Computed values

When a Ti₃VC₄(201) slab (Cmmm) (sites: 1) is calculated with RPA, on RPBE's structures, the adsorption energy ΔE_ads of O at the random-phase approximation (RPA) level is 0.17 eV.

When PtMo7Se16 (P1) is calculated with r2SCAN+rVV10, the magnetic moment per atom is 0.00 μ_B/atom.

When Bi₂Mg₂Te₅ (P-3m1) is calculated with vdW-DF-cx, the formation energy from the elements is -0.50 eV atom⁻¹.

When LaCu3Fe4O12 (Im-3) is calculated with r²SCAN, the formation energy from the elements is -1.58 eV atom⁻¹.